At the LDA level, rutile TiO2 with 1 Al for Ti and 1 interstitial H in 8 formula units (lowest arrangement found, (001) film at 0% biaxial strain, space group P1, the ideal rutile cell's axes a ≤ b) (remark: not checked against measurements; undoped rutile TiO2 comes out much too soft; includes local shifts around the defects) shows a mean Ti polar displacement ⟨u$_{a}$⟩ of 0.029 Å, a mean Ti polar displacement ⟨u$_{b}$⟩ of 0.008 Å, an average polar displacement of Ti along c of 0.046 Å and a polarization estimated from nominal ionic charges of 8.9 μC cm⁻². At the transition-state theory on CCSD(T)//PBE0-D3(BJ) level, the gas-phase reaction Al(NEtMe)3 + H2O → Al(NEtMe)2(OH) + HNEtMe (remark: not checked against measurements; the reactants first form a complex; the barrier from the reactants' complex may be much higher) shows a log10(k′/s⁻¹), with k′ the pseudo-first-order rate constant at 100 Pa co-reactant and 200 °C of 6.6, a log10(k′/s⁻¹), with k′ the pseudo-first-order rate constant at 100 Pa co-reactant and 300 °C of 5.7 and a log10(k′/s⁻¹), with k′ the pseudo-first-order rate constant at 100 Pa co-reactant and 400 °C of 5.1. According to ωB97M-V/SMD//B3LYP-D4 with no outer waters, the reaction [Co(H$_{2}$O)$_{6}$]²⁺ + C$_{6}$H$_{5}$N$_{3}$ ⇌ [Co(C$_{6}$H$_{5}$N$_{3}$)(H$_{2}$O)$_{5}$]²⁺ + H$_{2}$O in aqueous solution (ligand, in any protonation state: benzotriazole) (remark: this method missed its lab check; the method's mean absolute error on like measurements is 8.1 log units) has a common logarithm of the equilibrium binding constant at 25 °C of 0.5 and a Δ$_{r}$G° at 25 °C of -2.9 kJ/mol. According to ωB97M-V//ωB97X-D3(BJ), the unimolecular decomposition of the free V(O)H cation to O + VH⁺ (remark: not checked against measurements; unsure, as CCSD(T) disagrees) has an energy change on dissociation at 0 K of 4.86 eV. At the PBEsol level, polar orthorhombic (space group No. 29) ZrO$_{2}$ co-substituted with La (6.25% of cation sites) and Ti (3.12% of cation sites) plus compensating O-site vacancies (1.56% of O sites) (relaxed lattice parameters and positions (zero stress), one Zr$_{29}$La$_{2}$TiO$_{63}$ SQS, no configurational averaging) (remark: not checked against measurements) shows a bulk modulus K (VRH) of 185 GPa and a shear modulus (Voigt–Reuss–Hill average) of 89 GPa. According to r2SCAN + T-matrix and Boltzmann transport, interstitial Cr in diamond cubic Si (Fd-3m) (charge +1, 5 unpaired electrons, no free-carrier scattering, 1e20 defects/cm³) (remark: this method missed its lab check on dopants that give free carriers; leaves out scattering by the defect's spin or reorientation) has a k$_{L}$ (T = 200 K) of 131 W/m·K, a k$_{L}$ (T = 400 K) of 66.8 W/m·K and a k$_{L}$ (T = 600 K) of 46.2 W/m·K. According to r2SCAN, Ga$_{9}$Lu$_{3}$Pd$_{2}$ (Immm) (crystal structure from r²SCAN, cell edges a, b, c in order of increasing length) has a Sharvin conductance per unit area through the (001) plane of 0.175 ×10¹⁵ S/m², a Sharvin conductance per unit area through the (100) plane of 0.226 ×10¹⁵ S/m², a Sharvin conductance per unit area through the (010) plane of 0.195 ×10¹⁵ S/m², a Sharvin conductance per unit area through the (110) plane of 0.232 ×10¹⁵ S/m², a Sharvin conductance per unit area through the (101) plane of 0.221 ×10¹⁵ S/m² and a Sharvin conductance per unit area through the (011) plane of 0.206 ×10¹⁵ S/m². According to optB88-vdW//rev-vdW-DF2, MoOBr$_{2}$ adsorbed on the Mo/N-terminated (001) surface of β-Mo$_{2}$N (remark: the same calculation in rev-vdW-DF2 missed its lab check on binding energies; some starts fell apart, so it may be short-lived) has a harmonic Gibbs free energy of adsorption at 10 Pa and 200 °C of -3.31 eV, a harmonic Gibbs free energy of adsorption at 10 Pa and 300 °C of -3.01 eV and a harmonic Gibbs free energy of adsorption at 10 Pa and 400 °C of -2.71 eV. According to rev-vdW-DF2, SiI$_{3}$OC(CH$_{3}$)(CHC(CH$_{3}$)(O)) on the Co/Si-terminated CoSi(100) surface (remark: a lower, chelated state may have been missed) has a shortest interfacial C–Co bond, adsorbate C to surface Co of 2.07 Å, a shortest interfacial O–Si bond, adsorbate O to surface Si of 1.72 Å, a shortest interfacial I–Co bond, adsorbate I to surface Co of 2.59 Å, a longest C–C bond in the adsorbed species of 1.51 Å, a largest C-O bond length inside the adsorbate of 1.41 Å and a r(O–Si) within the adsorbate of 1.65 Å. At the r2SCAN+rVV10 level, a freestanding (100)-oriented HfO$_{2}$ thin film 8 cation layers thick, cut from the ferroelectric orthorhombic Pca2_1 phase (polar c axis, 2 O replaced with F (2 F per O) on each face of a 25 Å² surface cell) (remark: not checked against measurements; the k-mesh can miss a band edge) shows an electron affinity E$_{vac}$ − E$_{C}$ (bulk E$_{C}$, avg. of both faces) of 4.47 eV. According to r2SCAN on HSE06 geometries, interstitial Fe in alpha-Al2O3 (R-3c) (charge -1, spin 1/2, about C1 symmetry, nucleus: O with 3 Al at 1.82 to 1.89 Å and 1 Fe at 1.86 Å, 1.86 Å from the atom with the most spin) (remark: this charge is never the stable one; in a test radical the isotropic part was over 25% off the all-electron value) has an isotropic ¹⁷O hyperfine constant A$_{iso}$ of 23.9 MHz and an axial component of the ¹⁷O hyperfine tensor, (A∥ − A$_{iso}$)/2 of 7.19 MHz. According to rev-vdW-DF2//r2SCAN+rVV10, N* on clean β-Si$_{3}$N$_{4}$(0001) (adsorbate loading of 0.67 per nm²) (remark: not checked against measurements; the surface is metastable, as it has a lower form) has a ΔE$_{ads}$ (negative means binding) of -4.08 eV and a binding energy relative to ½ N$_{2}$ (negative = more stable than ½ N$_{2}$) of 1.08 eV.